formula; symmetry; case; functional; remark; result
Ba4Mg3Al; P4/mmm; -; DFT (PBEsol); -; "D(E) averaged from about 0.2 eV below to about 0.2 eV above EF 0.814 states/eV per atom; Hill shear modulus 12.69 GPa; E_Hill 31.39 GPa; second-order elastic constant C11 28.11 GPa; second-order elastic constant C12 15.29 GPa; second-order elastic constant C13 16.21 GPa"
TaIrCo4; F-43m; -; PBEsol+SOC; -; "D(E) averaged from about 0.2 eV below to about 0.2 eV above EF 1.609 states/eV per atom; highest spin moment of any atom 1.254 Bohr magnetons; maximum on-site orbital magnetic moment (absolute value) 0.084 Bohr magnetons"
Ta2W3; R-3m; -; DFT (PBEsol); -; D(E) averaged from about 0.2 eV below to about 0.2 eV above EF 0.503 states/eV per atom
CoPtGe8; C222; -; r2SCAN meta-GGA; -; D(E) averaged from about 0.2 eV below to about 0.2 eV above EF 0.316 states/eV per atom
ScAuIn5; P4/mmm; uniaxial [001] strain of -1%; DFT-LDA; -; D(E) averaged from about 0.2 eV below to about 0.2 eV above EF 0.449 states/eV per atom
PdPt5; C2/m; at 5 GPa; r2SCAN meta-GGA; -; D(E) averaged from about 0.2 eV below to about 0.2 eV above EF 1.675 states/eV per atom
CoNiInSb; Pmn2_1; -; DFT (PBEsol); -; D(E) averaged from about 0.2 eV below to about 0.2 eV above EF 0.662 states/eV per atom
Zr2Ag2Ga3Sn; Fmmm; -; r2SCAN+SOC; -; D(E) averaged from about 0.2 eV below to about 0.2 eV above EF 0.354 states/eV per atom
Al4As3N; Pm-3m; keeping the Ga4As3N lattice; r2SCAN meta-GGA; doubtful; D(E) averaged from about 0.2 eV below to about 0.2 eV above EF 0.354 states/eV per atom
BaSn; P6_3/mmc; keeping the BaBi lattice; SCAN; doubtful; D(E) averaged from about 0.2 eV below to about 0.2 eV above EF 1.526 states/eV per atom
Fe3Co3Pt2; Fmmm; biaxially strained by -0.75% in the (010) plane; HSE06 hybrid DFT; doubtful: the cells may be in different spin or electronic states, so their differences needn't come from the stated change; "D(E) averaged from about 0.2 eV below to about 0.2 eV above EF 0.226 states/eV per atom; spin polarization near the Fermi level -36.36 %; highest spin moment of any atom 3.369 Bohr magnetons"
Sc5Ru4In; P4/mmm; -; HSE06 hybrid DFT; -; "D(E) averaged from about 0.2 eV below to about 0.2 eV above EF 0.429 states/eV per atom; Hill shear modulus 59.26 GPa; E_Hill 153.2 GPa; second-order elastic constant C11 247.4 GPa; second-order elastic constant C12 72.04 GPa; second-order elastic constant C13 78.46 GPa"